crystal, theory, remark, result
amorphous B53Mg47 oxynitride with 32% N, r2SCAN+rVV10, a learned potential made the glass, harmonic heat capacity (100 K) 0.299 J/(g K); harmonic heat capacity (150 K) 0.494 J/(g K); harmonic heat capacity (200 K) 0.658 J/(g K); harmonic heat capacity (250 K) 0.794 J/(g K); harmonic heat capacity (300 K) 0.905 J/(g K); harmonic heat capacity (400 K) 1.07 J/(g K)
As29Ge28Se43 glass, r2SCAN+rVV10, a learned potential made the glass, harmonic heat capacity (100 K) 0.219 J/(g K); harmonic heat capacity (150 K) 0.267 J/(g K); harmonic heat capacity (200 K) 0.290 J/(g K); harmonic heat capacity (250 K) 0.303 J/(g K); harmonic heat capacity (300 K) 0.310 J/(g K); harmonic heat capacity (400 K) 0.318 J/(g K)
amorphous B56La37Si7 oxynitride with 30% N, r2SCAN+rVV10, a learned potential made the glass, harmonic heat capacity (500 K) 0.574 J/(g K); harmonic heat capacity (600 K) 0.609 J/(g K)
amorphous Al75Ti25 oxide, r2SCAN+rVV10, a learned potential made the glass, harmonic heat capacity (500 K) 0.949 J/(g K); harmonic heat capacity (600 K) 0.996 J/(g K)
76SiO2–24SrO glass (mol%), r2SCAN+rVV10, a learned potential made the glass, harmonic heat capacity (500 K) 0.788 J/(g K); harmonic heat capacity (600 K) 0.834 J/(g K)
glassy Ni36Fe33Si17B14, r2SCAN meta-GGA, a learned potential made the glass, harmonic heat capacity (500 K) 0.514 J/(g K); harmonic heat capacity (600 K) 0.523 J/(g K)
90SiO2–10SrO glass (mol%), r2SCAN+rVV10, a learned potential made the glass, harmonic heat capacity (100 K) 0.258 J/(g K); harmonic heat capacity (150 K) 0.393 J/(g K); harmonic heat capacity (200 K) 0.507 J/(g K); harmonic heat capacity (250 K) 0.601 J/(g K); harmonic heat capacity (300 K) 0.681 J/(g K); harmonic heat capacity (400 K) 0.803 J/(g K)
amorphous Ge41Sb25Se34, r2SCAN+rVV10, a learned potential made the glass, harmonic heat capacity (500 K) 0.282 J/(g K); harmonic heat capacity (600 K) 0.283 J/(g K)
95.3TiO2–4.7Al2O3 glass (mol%), r2SCAN+rVV10, a learned potential made the glass, harmonic heat capacity (500 K) 0.833 J/(g K); harmonic heat capacity (600 K) 0.866 J/(g K)
57.9HfO2–16.4Al2O3–9.4La2O3–16.4ZrO2 glass (mol%), r2SCAN+rVV10, a learned potential made the glass, harmonic heat capacity (500 K) 0.410 J/(g K); harmonic heat capacity (600 K) 0.425 J/(g K)
amorphous Si56Ge36Ca8 oxide, r2SCAN+rVV10, a learned potential made the glass, harmonic heat capacity (500 K) 0.783 J/(g K); harmonic heat capacity (600 K) 0.827 J/(g K)
amorphous B39H35N26 at 1.960 g/cm³, r2SCAN+rVV10, a learned potential made the glass, harmonic heat capacity (100 K) 0.216 J/(g K); harmonic heat capacity (150 K) 0.411 J/(g K); harmonic heat capacity (200 K) 0.626 J/(g K); harmonic heat capacity (250 K) 0.849 J/(g K); harmonic heat capacity (300 K) 1.06 J/(g K); harmonic heat capacity (400 K) 1.44 J/(g K)
43.1Ta2O5–29.3Bi2O3–27.6TiO2 glass (mol%), r2SCAN+rVV10, a learned potential made the glass, harmonic heat capacity (500 K) 0.339 J/(g K); harmonic heat capacity (600 K) 0.350 J/(g K)
Hf0.5Si0.5O0.8N0.8 glass, r2SCAN+rVV10, a learned potential made the glass, harmonic heat capacity (100 K) 0.126 J/(g K); harmonic heat capacity (150 K) 0.193 J/(g K); harmonic heat capacity (200 K) 0.250 J/(g K); harmonic heat capacity (250 K) 0.297 J/(g K); harmonic heat capacity (300 K) 0.335 J/(g K); harmonic heat capacity (400 K) 0.389 J/(g K)
41.4ZrO2–14.9La2O3–29.9SiO2–13.8HfO2 glass (mol%), r2SCAN+rVV10, a learned potential made the glass, harmonic heat capacity (500 K) 0.491 J/(g K); harmonic heat capacity (600 K) 0.510 J/(g K)
87Al2O3-13La2O3 glass (mol%), r2SCAN+rVV10, a learned potential made the glass, harmonic heat capacity (100 K) 0.205 J/(g K); harmonic heat capacity (150 K) 0.342 J/(g K); harmonic heat capacity (200 K) 0.461 J/(g K); harmonic heat capacity (250 K) 0.559 J/(g K); harmonic heat capacity (300 K) 0.635 J/(g K); harmonic heat capacity (400 K) 0.740 J/(g K)
glassy W68Ti17Al15, r2SCAN meta-GGA, a learned potential made the glass; some cells are partly ordered, harmonic heat capacity (500 K) 0.177 J/(g K); harmonic heat capacity (600 K) 0.178 J/(g K)
C77Si17N6 glass (2.705 g/cc), r2SCAN+rVV10, a learned potential made the glass; the alloy has partly unmixed, harmonic heat capacity (500 K) 1.13 J/(g K); harmonic heat capacity (600 K) 1.25 J/(g K)
37.1In2O3–14.4Ga2O3–27.3SnO2–21.2ZnO glass (mol%), r2SCAN+rVV10, a learned potential made the glass, harmonic heat capacity (500 K) 0.457 J/(g K); harmonic heat capacity (600 K) 0.471 J/(g K)
Mn60B31P9 glass, r2SCAN meta-GGA, a learned potential made the glass, harmonic heat capacity (500 K) 0.587 J/(g K); harmonic heat capacity (600 K) 0.601 J/(g K)
49.3In2O3–34.3SnO2–16.4ZrO2 glass (mol%), r2SCAN+rVV10, a learned potential made the glass, harmonic heat capacity (100 K) 0.164 J/(g K); harmonic heat capacity (150 K) 0.241 J/(g K); harmonic heat capacity (200 K) 0.299 J/(g K); harmonic heat capacity (250 K) 0.342 J/(g K); harmonic heat capacity (300 K) 0.372 J/(g K); harmonic heat capacity (400 K) 0.410 J/(g K)
amorphous Al52Zr20Si19Mg9 oxide, r2SCAN+rVV10, a learned potential made the glass, harmonic heat capacity (500 K) 0.837 J/(g K); harmonic heat capacity (600 K) 0.879 J/(g K)
Zr0.53Hf0.32Si0.15O1.042N0.639 glass, r2SCAN+rVV10, a learned potential made the glass, harmonic heat capacity (500 K) 0.433 J/(g K); harmonic heat capacity (600 K) 0.450 J/(g K)
76.5TiO2–14.8Nb2O5–8.6Lu2O3 glass (mol%), r2SCAN+rVV10, a learned potential made the glass, harmonic heat capacity (100 K) 0.196 J/(g K); harmonic heat capacity (150 K) 0.307 J/(g K); harmonic heat capacity (200 K) 0.395 J/(g K); harmonic heat capacity (250 K) 0.462 J/(g K); harmonic heat capacity (300 K) 0.511 J/(g K); harmonic heat capacity (400 K) 0.575 J/(g K)